First-principles data

Calculations on the hydrogen-silicon pair (H_i–Si_As) in zinc-blende gallium monoarsenide (F-43m) (charge 0, atom: Ga with 1 Si at 2.38 Å and 3 As at 2.46 Å, 2.4 Å from the defect) with HSE06 ΔSCF on r²SCAN geometries (remark: such values missed their lab check, which had only other elements; one k-point can split like atoms by about 0.3 eV) yield a core-level Ga 2p binding-energy shift (relative to the perfect crystal) of -0.30 eV.
Calculations on the reaction Ru(C6H6)(chd) → Ru(C6H6)* + chd* (Ru(C6H6)(chd) = (benzene)(1,3-cyclohexadiene)ruthenium) on bare Mo(110) slab (1.12 nm² cell) with RPBE//r²SCAN+rVV10 (remark: r2SCAN+rVV10 missed its lab check on barriers; from a constrained structure, not a true saddle) yield a transition-state energy (relative to the separated reactants) of -0.68 eV.
Calculations on the gas-phase dissociative electron attachment e⁻ + RuOCl4 → RuOCl3⁻ + Cl with r²SCAN-D4//ωB97X-D3(BJ) (remark: not checked against measurements) yield a thermochemical threshold energy at 0 K of -1.70 eV.
Calculations on the vacancy-aluminum pair (VO–AlGa) in indium gallium zinc oxide (InGaZnO4) (P2/m) (with its cations ordered, on the O site with 2 Ga + 2 Zn neighbours at a mean 1.99 Å, net spin 1 μB at charge +1 and 0 μB at charge 0, in a metastable form at charge +1) with HISS + one-dimensional multiphonon theory with HSE06 coupling (remark: one charge is never the lowest (negative U); the pair isn't bound at some charges; near or past the s-wave limit, so it only shows fast capture; such values missed their lab check badly, and real capture can be far faster) yield a direct multiphonon capture cross-section at 300 K (electron capture at charge +1) of 3.8e-12 cm².
Calculations on the etch step *TiCl2 + *O + HF(g) + H2O(g) → *TiCl2-F + *O-H + H2O(g) (HF splitting its H-F bond over TiCl2 and O, with H2O as the proton's relay) on chlorine-terminated rutile TiO2 (110) facet with 2.6 bridging and 2.6 singly coordinated Cl per nm² (at a site where one Ti atom starts bonded to O at 1.83, O at 1.84, O at 1.96, O at 2.01, Cl at 2.47, Cl at 2.50 Å, 1.15 nm² cell) with rev-vdW-DF2//r²SCAN+rVV10 (remark: not checked against measurements; a barrierless path may exist; a higher saddle may lie on the way; includes the strain of a crowded layer; other bonds change too; sensitive to the slab's thickness; the barrier may be largely the molecule's release from another site; the product isn't quite the equation's; the saddle covers only a later part of the step; the saddle covers only part of the step) yield a reverse barrier (from the adsorbed products) of 0.19 eV.
Calculations on the gas-phase dissociation ZrCl3(NEt2) → ZrCl2(NEt2) + Cl with B2GP-PLYP-D3(BJ)//ωB97X-D3(BJ) (remark: not checked against measurements) yield a bond dissociation energy at 0 K of 5.10 eV.
Calculations on an interstitial nickel atom (Ni_i) in monoclinic hafnium(IV) oxide (charge -1, spin 1/2, about C1 symmetry, nucleus: Hf with 7 O at 2.04 to 2.29 Å, 4.24 Å from the atom with the most spin) with DD-PBE0 on HSE06 geometries (remark: this charge is never the stable one) yield a net spin on the atom (in its Voronoi cell) of 0.022 electrons.
With LDA on r²SCAN+rVV10 geometries, we obtain for aluminum substituted on the hafnium site at the 180° domain wall on (100) in ferroelectric Pca2_1 HfO2 (with the tetragonal pattern reversed and the polar layers in register, charge -1, defect at (0, 0, 0) of the non-polar parent's cell, one defect per 51 Å² of wall, wall moving with oxygen crossing the cation plane) (remark: not checked against measurements) a barrier for the same area of wall without the defect of 0.124 eV.
Calculations on the titanium-boron pair (TiMg–BMg) in B1 magnesium monoxide (charge +2, C1 but nearly Cs symmetry) with HSE06 at r²SCAN's lattice yield a mean distance from B to 3 O neighbours (for the defect's B) of 1.400 Å.
With detailed balance with unit sticking on rev-vdW-DF2, we obtain for the SiH3N(C(CH3)(NCH3))(CH3) adsorbate on Si-terminated NiSi2(111) (remark: this method missed its lab check on binding energies) a log10 of the desorption rate constant in s⁻¹ (200 °C) of 8.1, a log10 of the desorption rate constant in s⁻¹ (300 °C) of 10.0 and a log10 of the desorption rate constant in s⁻¹ (400 °C) of 11.3.
Calculations on gaseous Os(OH)3 (name: trihydroxoosmium) with ωB97M-V//ωB97X-D3(BJ) (remark: a ground state's spin is unsure) yield a change in the anion's energy on relaxing from the neutral's geometry of -0.18 eV.
With r2SCAN, we obtain for interstitial O in amorphous In-Ga-Zn oxide (In:Ga:Zn = 2:3:1) (at a site where it rests at charge 0 as a peroxide ion, with O bonded to In at 2.10 Å, In at 2.13 Å, and O bonded to Ga at 1.91 Å, In at 2.33 Å) (remark: a learned potential made the glass; not checked against measurements, and a related check on crystals missed; a single hole may be bound too weakly; one site in one model; a lower form of another sort isn't counted) an effective correlation energy U of -0.34 eV.
Calculations on an O atom (bonded to 1 Ga and 3 Zn; 3.05 Å from the defect) at interstitial H (charge -1; as H on metal; nearest metals Ga at 1.6 Å, Zn at 2.0 Å, Zn at 2.1 Å, Zn at 3.2 Å and Zn at 3.3 Å) in amorphous 1:3:6 indium-gallium-zinc oxide with HSE06 on r²SCAN geometries (remark: such values missed their lab check; a learned potential made the glass; usually not the lowest form at this charge) yield a quadrupole coupling C_Q of ¹⁷O of 2.61 MHz.
Calculations on the reaction Si-F + NH3 → Si-NH2 + HF of one molecule with one Si-F bond in fluorine-doped silicate glass (SiOF) with 7 at% F (Si36F8O68 supercell) (at one 1.58 Å bond picked for a low transition state, with the attacked Si bonded to F at 1.58, O at 1.60, O at 1.61 and O at 1.62 Å, and the leaving F to Si at 1.58 Å, the 1st of 2 such) with r²SCAN+rVV10 (remark: the glass is a bond-switching model; other bonds change too; the highest of 2 saddles; rough, as the saddle's unstable mode wasn't resolved) yield a zero-point correction to the transition-state energy (relative to the free gas and the empty glass) of 0.04 eV.
Calculations on the reaction Ir(acac)(CO)2* → Ir(CO)2* + acac* on Al/Ir-terminated IrAl(110) (acac: acetylacetonate) with harmonic transition-state theory on RPBE//rev-vdW-DF2 (remark: DFT didn't follow the whole path) yield a log10 of the forward rate constant in s⁻¹ (200 °C) of -4.0, a log10 of the forward rate constant in s⁻¹ (300 °C) of -1.3, a log10 of the forward rate constant in s⁻¹ (400 °C) of 0.6, a log10 of the backward rate constant in s⁻¹ (300 °C, per site at unit coverages) of -2.5 and a log10 of the reaction probability per collision from the gas (300 °C) of -12.5.
With r²SCAN+rVV10, we obtain for non-polar orthorhombic (Pbcn) Hf0.5Zr0.5O2 with La on 3.12% of the cation sites and Ta on 3.12% of the cation sites (stress-free, one quasi-random Hf15Zr15LaTaO64 cell) a volume per cation site of 36.76 Å³.
With r²SCAN+rVV10, we obtain for Si-doped polar orthorhombic (Pca2_1) ZrO2 with Si on 6.25% of cation sites, the dopants filling adjacent cation planes normal to the polar phase's c axis in turn (stress-free, Zr30Si2O64 cell, single domain, axis 1 the long one and 3 along the polarization as counted from fluorite) (remark: not checked against measurements) a piezoelectric constant d33 of -2.5 pm/V, a piezoelectric constant d31 of -2.5 pm/V, a piezoelectric constant d32 of -4.4 pm/V, a piezoelectric constant d15 of -3.9 pm/V, a piezoelectric constant d24 of 10.4 pm/V and a piezoelectric constant d33,f of a clamped film (along c) of -4.59 pm/V.
With r2SCAN, we obtain for Ge-substituted Pca2₁ Hf0.5Zr0.5O2, 6.25% of cation sites ((111) film at 0% biaxial strain, one quasi-random Hf15Zr15Ge2O64 cell) (remark: not checked against measurements) a lattice constant a of 5.309 Å, a lattice constant b of 5.021 Å and a lattice constant c of 5.059 Å.
With PBEsol, we obtain for Cu1 La1 Sn1 (P63/mmc) (r2SCAN structure) a product ρλ of resistivity and mean free path (constant mean free path, along a) of 39.1 ×10⁻¹⁶ Ω m², a product ρλ of resistivity and mean free path (constant mean free path, along c) of 84.7 ×10⁻¹⁶ Ω m² and a product ρλ of resistivity and mean free path (constant mean free path, from the conductivity's mean over directions) of 47.7 ×10⁻¹⁶ Ω m².
Calculations on H3O⁺-mediated Si–N hydrolysis in the SiN_x cluster model Si(OH)2F-NHSiH3 in aqueous acid (3 further explicit waters, etchant at 1 mol/L, associative path) with r²SCAN-D4/SMD//B3LYP-D4 (remark: this method missed its lab check) yield a Gibbs energy of the product complex relative to the separated reactants (25 °C) of -33.8 kJ/mol.
Calculations on the reaction O-H* + MoOCl4 → O-MoCl4(OH)* on amorphous SiO2 with 4.1 OH/nm² (1.45 nm² cell) with ωB97M-V//r²SCAN+rVV10 (remark: r2SCAN+rVV10 missed its lab check on barriers; one patch of a glass that a learned potential made; the slab has a lower form) yield an activation barrier (from the adsorbed state) of 1.23 eV and a transition-state energy (relative to the separated reactants) of 0.25 eV.
Calculations on cleavage of a bond to H in SiH2OCH(CH2N(CH3)2)(CH3)* forming SiHOCH(CH2N(CH3)2)(CH3)* and H* on δ-Ni2Si(100) with Ni termination (lattice constants b < a < c) with harmonic transition-state theory on RPBE//rev-vdW-DF2 yield a log10 of the forward rate constant in s⁻¹ (200 °C) of 9.1, a log10 of the forward rate constant in s⁻¹ (300 °C) of 9.8, a log10 of the forward rate constant in s⁻¹ (400 °C) of 10.3 and a log10 of the backward rate constant in s⁻¹ (300 °C, per site at unit coverages) of 11.4.
Calculations on SiBr3Cl adsorbed on Si-terminated hexagonal MoSi2(10-11) with rev-vdW-DF2 (remark: this method missed its lab check on binding energies) yield a harmonic free energy of adsorption at 10 Pa (200 °C) of 0.79 eV, a harmonic free energy of adsorption at 10 Pa (300 °C) of 1.04 eV and a harmonic free energy of adsorption at 10 Pa (400 °C) of 1.30 eV.
Calculations on the breaking of the Ge-O bond in a cluster model of GeO2, Ge(OH)3-OGe(OH)3, on reaction with HF2⁻ in the aqueous phase (3 further explicit waters, etchant at 1 mol/L, associative path) with ωB97M-V/SMD//B3LYP-D4 (remark: this method missed its lab check) yield a Gibbs energy of the reactant complex relative to the separated reactants (25 °C) of -2.8 kJ/mol, a Gibbs energy of the first transition state relative to the separated reactants (Ge-F forms, 25 °C) of 12.6 kJ/mol, a Gibbs energy of the first intermediate relative to the separated reactants (adduct, 25 °C) of 6.9 kJ/mol, a Gibbs energy of the second transition state relative to the separated reactants (H transfer, 25 °C) of 11.0 kJ/mol, a Gibbs energy of the second intermediate relative to the separated reactants (adduct, 25 °C) of 10.5 kJ/mol and a Gibbs energy of the third transition state relative to the separated reactants (Ge-O breaks, 25 °C) of 18.9 kJ/mol.